- monoclinic ZrO₂ (P2₁/c, No. 14), vacancy–titanium complex (V_O–Ti_Zr): hybrid DFT (HSE06) (0/-) acceptor level above the valence band 4.42 eV, (0/-) acceptor level below the conduction band 0.79 eV
- (112̄0)-oriented ordered CdSe₀.₂₅S₀.₇₅ surface (R3m, No. 160), top layer Cd₄SeS₃, then Cd₄SeS₃: r²SCAN+rVV10 out-of-plane displacement of outer selenium atoms (positive away from the slab centre) 0.42 Å, out-of-plane displacement of outer sulfur atoms (positive away from the slab centre) 0.09 Å
- (101̄4)-oriented La₂MgGeO₆ surface (R3̄, No. 148), top layer O, then O and La₂MgGeO₂: DFT (r2SCAN) surface energy σ 1.26 J m⁻²
- rhombohedral BaTiO₃, substitutional nitrogen impurity at the oxygen site (N_O): r²SCAN with HSE06 band edges full width at half maximum of the emission band at room temperature for electron capture at charge 0 0.64 eV
- SrCa2Ag (Cmcm), (100) surface, ending in SrCa2Ag over SrCa2Ag: DFT (r2SCAN) average surface stress (fxx + fyy)/2 (positive in tension) 0.6 N/m
- Er₂Ni₂Al (Immm, No. 71), dilute limit of Mn doping: DFT (r2SCAN) (remark: it replaces Al; with a chemical potential of -1.07 eV for the replaced atom) enthalpy of solution from the pure element 0.03 eV
- (1 3 0)-oriented RbOH surface (Cmc2₁, No. 36), top layer RbH, then O: DFT (r2SCAN) surface energy σ 0.32 J m⁻²
- (1 2 1)-oriented TmVO₃ surface (Pnma, No. 62), top layer 2 O, then 2 O and O, from the bulk band edges: r²SCAN+U (remark: 4f levels left out) valence band maximum below the vacuum level 4.77 eV
- bixbyite In2O3 (Ia-3), Al on In's site next to Si on In's site: hybrid DFT (HSE06) (remark: shallow levels aren't counted) lower limit of the stable charge-state range 1 e
- ordered Mg₀.₂₅Cd₀.₇₅Te (P4̄3m, No. 215), self-trapped electron polaron: r²SCAN+rVV10 (remark: no self-trapped carrier was found) EST 0.00 eV
- rock-salt ZrC, dilute limit of Sn doping: DFT (r2SCAN) (remark: it replaces Zr; with a chemical potential of -2.01 eV for the replaced atom) enthalpy of solution from the pure element 3.92 eV
- α-quartz SiO2 (P3221), Si vacancy: hybrid DFT (HSE06) (remark: v_Si(-3) may not be converged; v_Si(-4) may not be converged) (3-/4-) transition level above the valence band 5.43 eV, (3-/4-) transition level below the conduction band 2.35 eV